## SnReS4 in P3m1
GGA-PBE results
net spin moment: 0.1 μB/atom

## KMgAs in P4/nmm
GW (G₀W₀@PBE) results
computed lowest direct bandgap: 1.887 eV